DFT results

GGA-PBE predicts that D022 NbAl3 (I4/mmm) (-1% uniaxial strain along [110]) has a density of states within about 0.2 eV of the Fermi level of 0.134 states/eV per atom, an energy relative to the unstrained cell of 1.527 meV/atom and a uniaxial stress, positive in tension of -3.070 GPa.
r²SCAN gives Ba1 Zn1 (#221) (on the lattice of BaCd) a density of states within about 0.2 eV of the Fermi level of 0.799 states/eV per atom, a mean Fermi velocity of 5.844 10⁵ m/s, a Drude plasma energy (mean over directions) of 4.530 eV and a resistivity times mean free path, ρλ (mean over directions) of 15.53 10⁻¹⁶ Ω m².
DFT-LDA predicts that TiS (P63/mmc) has a density of states within about 0.2 eV of the Fermi level of 0.566 states/eV per atom and a mean Fermi velocity of 2.814 10⁵ m/s.
GGA-PBE gives C1 Hf1 N2 Zr2 (#164) a density of states within about 0.2 eV of the Fermi level of 0.282 states/eV per atom.
GGA-PBE gives Al2 Cu1 Ni1 (#123) (on the lattice of RuCuAl2) a density of states within about 0.2 eV of the Fermi level of 0.281 states/eV per atom and a mean Fermi velocity of 8.235 10⁵ m/s.
GGA-PBE predicts that Al2 Ir1 (#123) has a density of states within about 0.2 eV of the Fermi level of 0.319 states/eV per atom and a mean Fermi velocity of 8.540 10⁵ m/s.
r²SCAN gives L12 TiPd3 (-0.8% uniaxial strain along [001]) (remark: doubtful) a density of states within about 0.2 eV of the Fermi level of 0.324 states/eV per atom.
vdW-DF-cx predicts that Nb (Im-3m) (at 8 GPa) has a density of states within about 0.2 eV of the Fermi level of 1.478 states/eV per atom and a mean Fermi velocity of 5.798 10⁵ m/s.
GGA-PBEsol predicts that Ca1 Pt5 (#191) has a density of states within about 0.2 eV of the Fermi level of 0.598 states/eV per atom, a Drude plasma energy (mean over directions) of 5.041 eV, a Drude plasma energy (in the basal plane) of 4.658 eV, a Drude plasma energy (along c) of 5.729 eV, a resistivity times mean free path, ρλ (mean over directions) of 11.66 10⁻¹⁶ Ω m² and a resistivity times mean free path, ρλ (in the basal plane) of 14.27 10⁻¹⁶ Ω m².
DFT-LDA gives 3C-metallic silver a density of states within about 0.2 eV of the Fermi level of 0.257 states/eV per atom and a mean Fermi velocity of 14.37 10⁵ m/s.
GGA-PBEsol predicts that α-NiS (P63/mmc) has a density of states within about 0.2 eV of the Fermi level of 0.621 states/eV per atom, a mean Fermi velocity of 3.549 10⁵ m/s, a shear modulus (Hill average) of 22.66 GPa, a Young's modulus (Hill average) of 64.92 GPa, an elastic constant C11 of 207.1 GPa and an elastic constant C12 of 156.1 GPa.
GGA-PBEsol gives zirconium monosulfide (#129) (+2.25% shear strain between [100] and [001]) a density of states within about 0.2 eV of the Fermi level of 0.653 states/eV per atom, a Drude plasma energy (mean over directions) of 6.126 eV, a resistivity times mean free path, ρλ (mean over directions) of 8.607 10⁻¹⁶ Ω m², an energy relative to the unstrained cell of 0.712 meV/atom and a shear stress of 0.747 GPa.
GGA-PBEsol gives Cu1 Ni1 Ti1 W1 (#216) a density of states within about 0.2 eV of the Fermi level of 1.334 states/eV per atom, a mean Fermi velocity of 2.097 10⁵ m/s, a spin polarisation near the Fermi level of -5.33 % and a largest spin moment on one atom of 0.194 μB.
GGA-PBE predicts that α-diplatinum silicide (-1% biaxial strain in the (001) plane) has a density of states within about 0.2 eV of the Fermi level of 0.238 states/eV per atom, a mean Fermi velocity of 11.02 10⁵ m/s, an energy relative to the unstrained cell of 3.278 meV/atom and a mean in-plane stress, positive in tension of -3.505 GPa.
GGA-PBEsol predicts that Ba (Im-3m) has a density of states within about 0.2 eV of the Fermi level of 1.239 states/eV per atom, a mean Fermi velocity of 3.775 10⁵ m/s, a Drude plasma energy (mean over directions) of 3.032 eV and a resistivity times mean free path, ρλ (mean over directions) of 22.72 10⁻¹⁶ Ω m².
SCAN gives Al1 Ni1 Ru1 Ta1 (#99) a density of states within about 0.2 eV of the Fermi level of 0.777 states/eV per atom, a mean Fermi velocity of 3.575 10⁵ m/s, a Drude plasma energy (mean over directions) of 4.721 eV, a Drude plasma energy (in the basal plane) of 4.780 eV, a Drude plasma energy (along c) of 4.601 eV and a resistivity times mean free path, ρλ (mean over directions) of 9.108 10⁻¹⁶ Ω m².
GGA-PBEsol gives MoZn3 (P63/mmc) (remark: doubtful) a density of states within about 0.2 eV of the Fermi level of 0.273 states/eV per atom.
r²SCAN predicts that bcc elemental rubidium (at 6 GPa) has a density of states within about 0.2 eV of the Fermi level of 0.920 states/eV per atom, a mean Fermi velocity of 5.705 10⁵ m/s, a Drude plasma energy (mean over directions) of 4.196 eV and a resistivity times mean free path, ρλ (mean over directions) of 16.91 10⁻¹⁶ Ω m². Experimentally, Rb (Im-3m) at ambient pressure has a plasma energy of 3.65 eV (from optical plasma edge, core polarisation neglected).
revPBE predicts that tantalum diphosphide (#191) has a density of states within about 0.2 eV of the Fermi level of 0.621 states/eV per atom, a mean Fermi velocity of 7.170 10⁵ m/s, a Drude plasma energy (mean over directions) of 9.228 eV, a Drude plasma energy (in the basal plane) of 9.056 eV, a Drude plasma energy (along c) of 9.564 eV and a resistivity times mean free path, ρλ (mean over directions) of 5.423 10⁻¹⁶ Ω m².
PBE+SOC predicts that Ag1 Nb3 (#221) has a density of states within about 0.2 eV of the Fermi level of 1.346 states/eV per atom and a mean Fermi velocity of 3.593 10⁵ m/s.
GGA-PBE gives Pt2Al3 (P-3m1) (+3% biaxial strain in the (0001) plane) a density of states within about 0.2 eV of the Fermi level of 0.189 states/eV per atom.
r²SCAN gives cubic titanium(IV) carbide (+1.6% biaxial strain in the (001) plane) a density of states within about 0.2 eV of the Fermi level of 0.131 states/eV per atom, a Drude plasma energy (mean over directions) of 3.743 eV, a Drude plasma energy (in the basal plane) of 3.730 eV, a Drude plasma energy (along c) of 3.769 eV, a resistivity times mean free path, ρλ (mean over directions) of 24.08 10⁻¹⁶ Ω m² and a resistivity times mean free path, ρλ (in the basal plane) of 24.52 10⁻¹⁶ Ω m².
GGA-PBEsol gives strontium (#229) a density of states within about 0.2 eV of the Fermi level of 1.119 states/eV per atom, a mean Fermi velocity of 2.897 10⁵ m/s, a shear modulus (Hill average) of 7.11 GPa, a Young's modulus (Hill average) of 17.94 GPa, an elastic constant C11 of 15.25 GPa and an elastic constant C12 of 11.13 GPa. Measurements on Sr (fcc, Fm-3m) find a Young's modulus of 16 GPa. Measurements on Sr (α (A1), Fm-3m) find a shear modulus of 6.03 GPa (298 K).
GGA-PBEsol predicts that WTi3 (P4/mmm) has a density of states within about 0.2 eV of the Fermi level of 1.756 states/eV per atom, a mean Fermi velocity of 3.030 10⁵ m/s, a Drude plasma energy (mean over directions) of 5.804 eV, a Drude plasma energy (in the basal plane) of 6.361 eV, a Drude plasma energy (along c) of 4.487 eV and a resistivity times mean free path, ρλ (mean over directions) of 5.309 10⁻¹⁶ Ω m².